Computed values

Formula & Space group & Case & Theory & Remark & Result & experimental value \\
\hline
rock-salt titanium(IV) carbide & - & - & r2SCAN+rVV10//rev-vdW-DF2 & not checked against measurements & formation energy -1.02 eV per atom & formation enthalpy -185 kJ/mol (NaCl type, 298 K) \\
gold & Fm-3m & V substituting for Au at an intrinsic stacking fault (ISF) on (111) & r2SCAN & not checked against measurements; an electronic state is unsure & E_seg at the site nearest the fault plane, negative for binding 0.076 eV; minimum segregation energy among sites near the fault, negative if attractive 0.003 eV & - \\
a free-standing (001) film of 6 cation layers cut from polar orthorhombic (Pca21) HfO2 & - & polar axis c, with 2 × (O replaced by 2 F) on each face per 26 Å² cell, faces named by its polarization as cut & one-shot HSE06 on r2SCAN+rVV10 orbitals and geometries & not checked against measurements & total energy of the corresponding bulk phase relative to the bulk m-phase (P21/c) 71.9 meV per cation & - \\
AuAl & P21/m & - & PBEsol & not checked against measurements & e-ph coupling constant 0.365; xx component of the transport electron-phonon coupling constant λ_tr (along a) 0.369; yy component of the transport electron-phonon coupling constant λ_tr (along b) 0.431; zz component of the transport electron-phonon coupling constant λ_tr 0.381; logarithmic average phonon frequency ω_log 10.1 meV & - \\
otherwise hydrogen-terminated Si(110) surface & - & band of the scissor of BH2 bonded to Si (one mode per cell) at the reacting site after the step BH3(g) → BH2* + H* (at two bonded surface atoms (bare Si and bare Si)), slab model with a cell area of 1.3 nm² & r2SCAN+rVV10 & not checked against measurements; this method's intensities are noisy on Si and Ge, and weak ones by twofold or more; the product may have lower forms & integrated IR absorption intensity per cell, polarised along the surface normal 11 km/mol & - \\
lone ruthenium atom on a free-standing one-layer 1T-SnS2 membrane with two S vacancies, one in each face and as near each other as possible & - & - & rev-vdW-DF2 on r2SCAN+rVV10 geometries & the same calculation in r2SCAN+rVV10 missed its lab check & maximum binding energy over all sites, relative to the free atom (positive = bound) 6.47 eV; E_TS − E_free atom for penetration through the sheet -5.02 eV; energy change from an adatom on the pristine sheet to the most stable site -0.89 eV; energy relative to an adatom on the pristine sheet at the transition state for passing through 0.56 eV & - \\
SiO2(101) surface (α-cristobalite) bearing 4.9 OH/nm² as single silanols & - & reaction O-SiH3* + H2O → O-SiH2(OH)* + H2 (co-reactant's ligand exchange; following O-H* + SiH3(NiPr2) → O-SiH3* + HNiPr2; the grafted Si is bonded to one O of the surface), 1.63 nm² simulation cell & ωB97M-V//r2SCAN+rVV10 with a CCSD(T) cluster correction & r2SCAN+rVV10 missed its lab check on barriers & activation barrier relative to the adsorbed state 1.55 eV; saddle-point energy relative to the separated reactants 0.91 eV; reverse reaction barrier relative to the adsorbed product state 2.29 eV & - \\
low-density a-InGaZnO4 (ρ = 5.53 g/cm³) & - & Zn atom (with a share of the trapped electrons; neighbours O at 1.96 and 2.01 Å; nearest metal Ga at 2.51 Å; 1.53 Å from the defect) at an O vacancy (charge 0; the missing O was bonded to 1 In, 2 Ga and 1 Zn; nearest metals Zn at 1.5 Å, Ga at 1.7 Å, Ga at 2.3 Å, In at 2.4 Å and Ga at 3.7 Å) & LAK on r2SCAN geometries & such values missed their lab check; a learned potential made the glass & ⁶⁷Zn C_Q 35.0 MHz; asymmetry parameter of the nuclear quadrupole interaction 0.37 & - \\
In-Ga-Zn oxide (amorphous, 2:3:1 metal atomic ratio) & - & Ga atom (bonded to 4 O; to 5 O without the defect; 2.52 Å from the defect) at an O vacancy holding two H (charge 0; as two H on metals; the missing O was bonded to 1 In and 2 Ga; nearest metals Ga at 1.8 Å, In at 2.1 Å, Ga at 2.5 Å, Zn at 3.3 Å and Ga at 3.4 Å) & LAK on r2SCAN geometries & such values missed their lab check; a learned potential made the glass & ⁷¹Ga quadrupolar coupling constant C_Q 13.1 MHz & - \\
Re single atom on freestanding graphene with a V_6 hole (one C6 ring removed) edged by 6 substitutional O atoms & - & - & rev-vdW-DF2 on r2SCAN+rVV10 geometries & the same calculation in r2SCAN+rVV10 missed its lab check & energy relative to an adatom on the pristine sheet at the transition state for passing through 0.35 eV & - \\
reaction Co(tmeda)Cl2* + H* → Co(tmeda)Cl* + HCl* on Si-terminated CoSi2(111) & - & tmeda: tetramethylethylenediamine & optB88-vdW//rev-vdW-DF2 & this method puts whole depositions too far uphill & energy change of the surface reaction, each species adsorbed on its own 0.28 eV & - \\
first transition state in the aqueous cleavage of the Si-Si bond of Si(OH)F2-SiH3 (a cluster model of silicon) by F⁻ & - & 3 further explicit waters, etchant at 1 mol/L, associative path; at this point: Si-F forms & ωB97M-V/SMD//B3LYP-D4 & - & Si-Si Wiberg bond order (bond to the leaving group) 0.91; partial charge on the central Si from IAO population analysis 1.62 e; leaving-silicon IAO charge 0.32 e; Wiberg bond order (WBO) of the forming silicon–fluorine bond 0.16 & - \\
hydroxylated monoclinic ZrO2 (-111) surface with a bridging OH density of 4.5 nm⁻² & - & reaction [C4H9S]* + Ru(EtCp)2 → EtCp* + [C4H9S]Ru(EtCp) (Ru(EtCp)2 = bis(ethylcyclopentadienyl)ruthenium) at a full inhibitor layer of butanethiol (bound by BuSH + OH* → C4H9S* + H2O; 3.0 per nm²), lateral cell area 1.33 nm², under 10 Pa of gas & transition-state theory on rev-vdW-DF2//r2SCAN+rVV10 & not checked against measurements; no saddle was found; the products lie above the transition state; with estimated vibrations & log10 of the site-normalised net rate (s⁻¹) at 150 °C, parallel reactions not considered -31.8; log10 of the site-normalised net rate (s⁻¹) at 250 °C, parallel reactions not considered -24.9; log10 of the site-normalised net rate (s⁻¹) at 350 °C, parallel reactions not considered -20.2 & - \\
Ge(100)-(2×1), with one OH and one H on each dimer, and every OH on the same side of the row & - & band of the C-C stretch of CH3 bonded to C (mixed with the N-C stretch of CH3 bonded to N; rock of CH3 bonded to C; the lower in wavenumber of 2 such; one mode per cell) at the reacting site after the step O-H* + Hf(NEtMe)4 → O-Hf(NEtMe)3* + HNEtMe, 1.3 nm² cell & PBEsol & the product may have lower forms & d_avg of the bonds involved in the stretching mode 1.523 Å & - \\
a-Si3N4 with coverages of 4.3 nm⁻² for F and 4.3 nm⁻² for NH & - & etch step (*N)3SiF + HF(g) → (*N)2SiF2 + *NH (HF breaking the Si-N back bond), attack on the 1.80 Å bond of the Si with pre-reaction bonds to F (1.58 Å) and N (1.73, 1.77, 1.80 Å), in a cell of 1.16 nm² & r2SCAN+rVV10 & not checked against measurements; its edge-sharing tetrahedra may be unusually reactive; one patch of a glass that a learned potential made; one site of one small amorphous model; the surface is metastable, as it has a lower form & energy of reaction (infinitely separated reactants to product) -2.05 eV & - \\
Cu2O(100) with 5.6 bridging OH per nm² (a model of copper's native oxide) & - & bis(ethylcyclopentadienyl)ruthenium adsorbed on a full inhibitor layer of aniline (bound by aniline + OH* → C6H6N* + H2O; 4.2 per nm²), less one molecule per cell,, 1.43 nm² cell & transition-state theory on optB88-vdW//r2SCAN+rVV10 & not checked against measurements; with estimated vibrations & Arrhenius parameter E_a of molecular desorption at 250 °C 0.88 eV; decadic logarithm of the molecular desorption rate constant in s⁻¹ at 150 °C 7.7; decadic logarithm of the molecular desorption rate constant in s⁻¹ at 250 °C 9.7; decadic logarithm of the molecular desorption rate constant in s⁻¹ at 350 °C 11.1 & - \\